formula & symmetry & system & functional & remark & result \\
\hline
Ta11W3Pt2Se2 & #99 & compare: mixture & GGA-PBE & - & PBE band gap 0.00 eV \\
Rb2LiInF6 & Fm-3m & - & HSE & - & calculated minimum vertical gap between the valence and conduction bands 7.79 eV; crystal density 4.46 g/cm3; energy above the convex hull of competing phases -1 meV per atom \\
SrNbF7 & #11 & - & r²SCAN & - & crystal density 4.42 g/cm3; energy above the convex hull of competing phases -90 meV per atom; cohesive energy of the solid 5.33 eV atom⁻¹ \\
Sm2SCl4 & C2/c & - & GGA-PBE & 4f levels left out & calculated band gap 3.5 eV \\
Y3SbSe6 & C2/m & - & r2SCAN+rVV10 & - & net spin moment 0.0 Bohr magnetons per atom \\
H2SiO2 & #166 & - & G₀W₀@r2SCAN, before the exciton & - & calculated QP gap E_g (G₀W₀, no e–h interaction) 11.01 eV \\
Cs3AcCl6 & R-3c & - & GGA-PBE & - & crystal density 3.08 g/cm3; energy above the convex hull of competing phases 16 meV per atom; cohesive energy of the solid 3.68 eV atom⁻¹ \\
RbNa2BN2 & I4/mmm & - & HSE & - & calculated minimum vertical gap between the valence and conduction bands 3.69 eV \\